Calculated properties

Calculations on Bi3GaS3TeSe2 (space group #6) with rev-vdW-DF2 yield a m_e* of 0.31 m0. With PBEsol, we obtain for a Ni-for-Pd substitution (site 3 of 3) in vysotskite (palladium(II) sulfide) (1 out of 16) a substitution energy of 0.24 eV. With r2SCAN, we obtain for a Fe-for-Ni substitution in NiCr2O4 (nickel(II) chromite) (space group #141) (1 out of 4) a DOS within ~0.4 eV of E_F of 0.203 states/eV per atom, a spin polarisation near the Fermi level of -94.14 %, a total magnetic moment per cell of 34 μ_B and a largest local spin magnetic moment μ_spin of 3.664 μ_B. Calculations on a Ga-for-Ti substitution in C15 TiCr2 (1 out of 8) with LDA (remark: doubtful: it includes the strain energy of another functional's geometry) yield a substitution energy of 0.47 eV. Calculations on the LaPdGe2(001) surface (space group #63) (d_slab = 6.6 Å) with HSE06 (remark: doubtful: it includes the strain energy of another functional's geometry) yield a surface energy σ of 1.09 J m-2. Calculations on Au substituting for Mn in τ-MnAl (space group P4/mmm) (1 in 16) with r2SCAN yield a substitution energy of 0.16 eV. With PBEsol, we obtain for ordered ZrFe4Si1.5Ge0.5 (space group #38) a heat of formation of -0.54 eV per atom. With r2SCAN, we obtain for Zn substituting for Cu in infinite-layer SrCuO2 (space group P4/mmm) (1 in 8) (remark: doubtful) a substitution energy of -1.15 eV. With PBEsol, we obtain for the neutral Zr vacancy (site 1 of 2) in ordered ZrW0.5Mo0.5C2 (space group #10) (32-site supercell, all Δμ = 0 relative to the elemental phases) a defect formation energy of 5.63 eV. Calculations on Ag2ZnCoTeO6 (space group C2) with LDA yield a magnetization M of 0.27 Bohr magnetons per atom. Calculations on the ordered In0.5Al0.5S(010) surface (space group #46) (d_slab = 9.0 Å) with HISS yield a calculated lowest direct bandgap of 3.540 eV. Calculations on a Cu-for-Pd substitution (site 3 of 3) in ordered SrPd2Ge1.5Si0.5 (space group #115) (1 out of 16) with PBEsol yield a DOS within ~0.4 eV of E_F of 0.493 states/eV per atom. Calculations on the neutral Al vacancy (next to 8 Al, 2 Sc and 2 Ti) in ScTiAl6 (space group #123) (32-site supercell, all Δμ = 0 relative to the elemental phases) with PET-OMat-S (machine-learned potential) yield a defect formation energy of 1.25 eV. Calculations on the AgInZrTe3(010) surface (space group #11) (d_slab = 4.1 Å) with HSE06 yield a calculated lowest direct bandgap of 1.684 eV. Calculations on Rb2PbO3 (space group #62) with r2SCAN yield a calculated band gap of 1.88 eV. With optB88-vdW, we obtain for a N-for-O substitution (next to 2 Ca and 2 Sn) in Ca3Sn2O7 (space group #36) (1 out of 14) (remark: doubtful: it includes the strain energy of another functional's geometry) a substitution energy of 4.75 eV. With PBEsol, we obtain for LaCoC (space group #14) (remark: without LO-TO splitting) a highest-frequency Γ mode without LO–TO splitting of 719 cm^-1. Calculations on a neutral Pd-on-Cu antisite defect (5-fold site) in La2PdCu3As4 (space group #115) (simulation box of 30 atoms) with PBEsol yield a DOS within ~0.4 eV of E_F of 0.330 states/eV per atom. Calculations on a neutral Pd-on-Mg antisite defect in ordered Mg0.25Zn0.75Pd (space group #123) (simulation box of 32 atoms) with r2SCAN yield a mean outward NN displacement Δr around the defect of -0.006 Å and a largest host-atom relaxation distance of 0.103 Å. With HSE06, we obtain for pyrite-type GeN2 (space group Pa-3) a calculated widest band gap in the vicinity of the Fermi level of 3.897 eV and a calculated energy gap between occupied and unoccupied states of 3.897 eV. With r2SCAN, we obtain for the Ru5Ni(10-10) surface (space group #155) (d_slab = 5.3 Å) a mean NN distance of 2.485 Å, a film thickness (nucleus to nucleus) of 3.822 Å and a minimum distance between any two atoms of 2.412 Å. Calculations on the ScNiCu(100) surface (space group #63) (d_slab = 7.9 Å) with r2SCAN yield a surface energy σ of 1.78 J m-2. With PBEsol+DMFT, we obtain for a vanadium-for-Ta substitution (17-fold site) in Ta5Si3N (space group #193) (x_V = 10%) a maximum long-time d-shell magnetic moment in the paramagnetic phase of 0.296 μ_B and a max. d-shell μ_inst of 1.888 μ_B. Calculations on the neutral In vacancy (next to 10 Hf and 2 In) in Hf5In3 (space group #65) (simulation box of 32 atoms) with N12 yield a DOS within ~0.4 eV of E_F of 0.892 states/eV per atom. With v2-sregTM, we obtain for Sr2Zn4In3Ge (space group C222) a DOS within ~0.4 eV of E_F of 0.361 states/eV per atom. Calculations on Bi2SnO5 (space group #36) with SCAN (remark: doubtful: it includes the strain energy of another functional's geometry) yield a heat of formation of -1.34 eV per atom. Calculations on CoPdNi3 (space group #8) with PBEsol (remark: without LO-TO splitting) yield a highest-frequency Γ mode without LO–TO splitting of 272 cm^-1. Calculations on the HfZrAg(100) surface (space group #129) (d_slab = 7.7 Å) with r2SCAN yield a surface energy σ of 1.75 J m-2. Calculations on the Zr3FeAl3Si2(10-10) surface (space group #189) (d_slab = 11.4 Å) with HSE06 yield a DOS within ~0.2 eV of E_F of 0.222 states/eV per atom. Calculations on a neutral Ru-on-Sn antisite in TiRuIrSn (space group I-4m2) (32-atom cell) with r2SCAN-L yield a DOS within ~0.4 eV of E_F of 0.388 states/eV per atom. Calculations on the ordered In0.5Al0.5Se(001) surface (space group #15) (d_slab = 12.3 Å) with HSEsol yield a conduction band minimum below the vacuum level of 3.79 eV. With PBEsol, we obtain for a Co-for-Mn substitution in HfMnPd6 (space group #194) (1 out of 4) a lattice parameter a of 5.540 Å, a lattice parameter c of 8.975 Å, a mean distance between the dopant and its 12 nearest neighbours of 2.749 Å and a ΔV/V (per-atom volumes) of -0.259 %.